Within transition-state theory on HSE06//r2SCAN+rVV10 with r2SCAN+rVV10's prefactor, a single Cl adatom on bare rutile TiO2(110) (remark: the same calculation in r2SCAN+rVV10 missed its lab check on barriers; it may desorb before it hops; the program warned about an electronic state; may depend on the cell and k-mesh; depends on the slab's thickness) is found to have a site-to-site jump frequency per path along the second-easiest direction at 25 °C of 430000 s⁻¹, a site-to-site jump frequency per path along the second-easiest direction at 100 °C of 1e+07 s⁻¹, a site-to-site jump frequency per path along the second-easiest direction at 250 °C of 3.6e+08 s⁻¹ and a site-to-site jump frequency per path along the second-easiest direction at 400 °C of 2.6e+09 s⁻¹.
a single Bi adatom on Rh(110) was studied in transition-state theory on PBEsol (remark: the same calculation in r2SCAN+rVV10 missed its lab check on barriers), where its site-to-site jump frequency per path along the second-easiest direction at 25 °C equals 1.2e-12 s⁻¹, its site-to-site jump frequency per path along the second-easiest direction at 100 °C equals 8e-08 s⁻¹, its site-to-site jump frequency per path along the second-easiest direction at 250 °C equals 0.026 s⁻¹ and its site-to-site jump frequency per path along the second-easiest direction at 400 °C equals 30 s⁻¹.
a single Al adatom on W(211) was studied in transition-state theory on PBEsol (remark: the same calculation in r2SCAN+rVV10 missed its lab check on barriers), where its site-to-site jump frequency per path along the second-easiest direction at 25 °C equals 1.7e-17 s⁻¹, its site-to-site jump frequency per path along the second-easiest direction at 100 °C equals 1.6e-11 s⁻¹, its site-to-site jump frequency per path along the second-easiest direction at 250 °C equals 9.5e-05 s⁻¹ and its site-to-site jump frequency per path along the second-easiest direction at 400 °C equals 0.55 s⁻¹.
an isolated Mg adatom on Mo(211) was studied in transition-state theory on PBEsol with r2SCAN+rVV10's prefactor (remark: the same calculation in r2SCAN+rVV10 missed its lab check on barriers), where its site-to-site jump frequency per path along the second-easiest direction at 25 °C equals 2.8e-07 s⁻¹, its site-to-site jump frequency per path along the second-easiest direction at 100 °C equals 0.0023 s⁻¹, its site-to-site jump frequency per path along the second-easiest direction at 250 °C equals 67 s⁻¹ and its site-to-site jump frequency per path along the second-easiest direction at 400 °C equals 20000 s⁻¹.
Within transition-state theory on rev-vdW-DF2 with r2SCAN+rVV10's prefactor, a single hydrogen adatom on a bare GaN(10-10) surface (remark: the same calculation in r2SCAN+rVV10 missed its lab check on barriers; the saddle lies beneath the surface) is found to have a site-to-site jump frequency per path along the second-easiest direction at 25 °C of 4.4e-22 s⁻¹, a site-to-site jump frequency per path along the second-easiest direction at 100 °C of 3.9e-15 s⁻¹, a site-to-site jump frequency per path along the second-easiest direction at 250 °C of 3.3e-07 s⁻¹ and a site-to-site jump frequency per path along the second-easiest direction at 400 °C of 0.0085 s⁻¹.
a single Ge adatom on bare InP(110) was studied in transition-state theory on r2SCAN+rVV10 (remark: this method missed its lab check on barriers; the prefactor is assumed, and may be tenfold off), where its site-to-site jump frequency per path along the second-easiest direction at 25 °C equals 6.9 s⁻¹, its site-to-site jump frequency per path along the second-easiest direction at 100 °C equals 1500 s⁻¹, its site-to-site jump frequency per path along the second-easiest direction at 250 °C equals 690000 s⁻¹ and its site-to-site jump frequency per path along the second-easiest direction at 400 °C equals 2.1e+07 s⁻¹.
Within transition-state theory on RPBE with PBEsol's prefactor, an isolated Sb adatom on Ru(10-10) (remark: the same calculation in r2SCAN+rVV10 missed its lab check on barriers; the program warned about an electronic state; the slab's magnetism may be an artefact) is found to have a site-to-site jump frequency per path along the second-easiest direction at 25 °C of 1.3e-05 s⁻¹, a site-to-site jump frequency per path along the second-easiest direction at 100 °C of 0.036 s⁻¹, a site-to-site jump frequency per path along the second-easiest direction at 250 °C of 320 s⁻¹ and a site-to-site jump frequency per path along the second-easiest direction at 400 °C of 48000 s⁻¹.